Simulation summary

Cu₂CdGeTe₂Se₂ in C2, no. 5 was studied in r2SCAN meta-GGA, where its ρ_calc equals 5.85 g/cm³, its E_compound − E_competing phases equals 21 meV atom⁻¹ and its crystal binding energy relative to isolated atoms equals 3.10 eV/atom.
Within r2SCAN meta-GGA, CaZn2AlSi in I4mm is found to have a ρ_calc of 4.05 g/cm³, an E_compound − E_competing phases of 41 meV atom⁻¹, a crystal binding energy relative to isolated atoms of 2.99 eV/atom and a Fermi-level density of states of 0.19 per eV per atom.
NaCu(SO₄)F in C2/c, no. 15 was studied in r2SCAN+U, where its ρ_calc equals 3.61 g/cm³ and its E_compound − E_competing phases equals -10 meV atom⁻¹.
delta-MoN in P63mc was studied in r2SCAN+rVV10, where its ρ_calc equals 9.15 g/cm³, its E_compound − E_competing phases equals 22 meV atom⁻¹, its crystal binding energy relative to isolated atoms equals 5.99 eV/atom and its Fermi-level density of states equals 0.33 per eV per atom. Experiment gives MoN (hexagonal) a density of 9.18 g/cm³ (theoretical density).
Within r2SCAN+rVV10, ThRu₃Si₂ in P6/mmm, no. 191 is found to have a ρ_calc of 10.08 g/cm³, an E_compound − E_competing phases of 58 meV atom⁻¹, a crystal binding energy relative to isolated atoms of 6.78 eV/atom and a Fermi-level density of states of 0.52 per eV per atom.
Within r2SCAN meta-GGA, HfAl in Fm3̄m, no. 225 is found to have a ρ_calc of 8.17 g/cm³, a crystal binding energy relative to isolated atoms of 4.75 eV/atom and a Fermi-level density of states of 0.764 per eV per atom. Measurements on HfAl (Bf type, Cmcm) find a density of 9.07 g/cm³ (powder, X-ray density from cell).
Within r2SCAN meta-GGA, Sr₃MnRuO₇ in I4mm, no. 107 is found to have a ρ_calc of 5.81 g/cm³, an E_compound − E_competing phases of 12 meV atom⁻¹, a crystal binding energy relative to isolated atoms of 5.36 eV/atom and a Fermi-level density of states of 0.14 per eV per atom.
SrCu₄Sn₂ in I4/mcm, no. 140 was studied in r2SCAN meta-GGA, where its ρ_calc equals 7.43 g/cm³, its E_compound − E_competing phases equals 34 meV atom⁻¹, its crystal binding energy relative to isolated atoms equals 3.65 eV/atom and its Fermi-level density of states equals 0.29 per eV per atom.
Within r2SCAN meta-GGA, Sr(N3)Cl in P21/m is found to have a ρ_calc of 3.23 g/cm³, an E_compound − E_competing phases of 28 meV atom⁻¹ and a crystal binding energy relative to isolated atoms of 4.52 eV/atom.
Within r2SCAN+rVV10, Cd(HF₂)₂ in Fddd, no. 70 is found to have a ρ_calc of 4.50 g/cm³, an E_compound − E_competing phases of -13 meV atom⁻¹ and a crystal binding energy relative to isolated atoms of 3.42 eV/atom.
Within DFT (PBEsol), Sc₃Al in P6₃/mmc, no. 194 is found to have a ρ_calc of 3.20 g/cm³, an E_compound − E_competing phases of -11 meV atom⁻¹ and a Fermi-level density of states of 1.49 per eV per atom.
Within r2SCAN meta-GGA, TaMoC in C2/m is found to have a ρ_calc of 12.16 g/cm³, an E_compound − E_competing phases of 54 meV atom⁻¹, a crystal binding energy relative to isolated atoms of 7.48 eV/atom and a Fermi-level density of states of 0.37 per eV per atom.
Within r2SCAN meta-GGA, Fe₅Ga in Cmmm, no. 65 is found to have a ρ_calc of 7.99 g/cm³, an E_compound − E_competing phases of 23 meV atom⁻¹, a crystal binding energy relative to isolated atoms of 4.42 eV/atom and a Fermi-level density of states of 0.51 per eV per atom.
Within r2SCAN meta-GGA, K4TeO4 in P-1 is found to have a ρ_calc of 3.19 g/cm³, an E_compound − E_competing phases of 22 meV atom⁻¹ and a crystal binding energy relative to isolated atoms of 3.41 eV/atom.
Cd₂Ge₂AsP₃ in C2, no. 5 was studied in r2SCAN meta-GGA, where its ρ_calc equals 4.83 g/cm³, its E_compound − E_competing phases equals 3 meV atom⁻¹ and its crystal binding energy relative to isolated atoms equals 3.03 eV/atom.
Within r2SCAN meta-GGA, Zr₅Te in C2/m, no. 12 is found to have a ρ_calc of 7.06 g/cm³, an E_compound − E_competing phases of 132 meV atom⁻¹, a crystal binding energy relative to isolated atoms of 5.37 eV/atom and a Fermi-level density of states of 0.93 per eV per atom.